{"formula": "reaction Ir(MeCp)(cod)* → Ir(cyclo[CCH2CH2CHCHCH2CH2CH])(MeCp)* + H* on Ir(111) precovered with 5.6 CO per nm²", "case": "1.61 nm² cell, cod: 1,5-cyclooctadiene", "xc": "rev-vdW-DF2", "remark": "this method missed its lab check on clean surfaces' barriers; any barrier to entering the layer is left out", "transition-state energy referenced to the vapour-phase reactant [eV]": -0.46}
{"formula": "reaction Rh(EtCp)(cod)* → Rh(EtCp)* + cod* on Rh(111) precovered with 5.7 CO per nm²", "case": "1.57 nm² cell, cod: 1,5-cyclooctadiene", "xc": "RPBE//rev-vdW-DF2", "remark": "the barrier may be too high, as the path starts above the reactants' lowest state; any barrier to entering the layer is left out; DFT didn't follow the whole path", "transition-state energy referenced to the vapour-phase reactant [eV]": 2.47}
{"formula": "bond-breaking step MoO2Br2* → MoO2Br* + Br* on boron-precovered molybdenum (321), 16.2 B nm⁻²", "case": "cell cross-section 1.11 nm^2", "xc": "RPBE//rev-vdW-DF2", "remark": "the search may have missed a lower arrangement of the layer", "transition-state energy referenced to the vapour-phase reactant [eV]": -1.17}
{"formula": "the reaction Ru(cymene)(chd)* → Ru(cyclo[C(CH(CH2)(CH3))CHCHC(CH3)CHCH])(chd)* + H* on Ru(10-15) precovered with 5.9 CO per nm²", "case": "1.69 nm² cell, chd: 1,3-cyclohexadiene, cymene: p-cymene", "xc": "RPBE//rev-vdW-DF2", "remark": "any barrier to entering the layer is left out", "transition-state energy referenced to the vapour-phase reactant [eV]": 2.46}
{"formula": "reaction Co(acac)3* → Co(CH3C(O)CHC(CH2)O)(acac)2* + H* on Si-terminated CoSi2(111) precovered with 6.1 H per nm²", "case": "1.49 nm² cell, acac: acetylacetonate", "xc": "r²SCAN+rVV10//rev-vdW-DF2", "remark": "the same calculation in rev-vdW-DF2 missed its lab check on clean surfaces' barriers; any barrier to entering the layer is left out", "transition-state energy referenced to the vapour-phase reactant [eV]": -0.05}
{"formula": "the reaction Si3H8* → SiH3SiH2SiH2* + H* on Si-terminated tetragonal WSi2(112) precovered with 9.6 Si per nm²", "case": "1.24 nm² cell", "xc": "RPBE//rev-vdW-DF2", "transition-state energy referenced to the vapour-phase reactant [eV]": 0.96, "change in apparent activation energy relative to the clean surface, both measured from the gas phase [eV]": 0.25}
{"formula": "decomposition of Si3H8* to SiH3SiH2* + SiH3* on C54-structured TiSi2(111) with Si termination and a precoverage of 3.7 N(CH3)2/nm²", "case": "cell cross-section 1.36 nm^2", "xc": "optB88-vdW//rev-vdW-DF2", "remark": "the same calculation in rev-vdW-DF2 missed its lab check on clean surfaces' barriers; the layer rearranges into a higher form than its reference, and a lower one may exist; a lower path, on which other bonds change too, may exist; any barrier to entering the layer is left out", "transition-state energy referenced to the vapour-phase reactant [eV]": 0.78}